Simulation summary

[HSE06] rhombohedral GeI2 (R-3m, no. 166), atomically thin sheet, N = 2 layers: average electron effective mass = 0.22 m0
[HLE16] rhombohedral Rb2InBiBr6 (R3, no. 146): average electron effective mass = 0.66 m0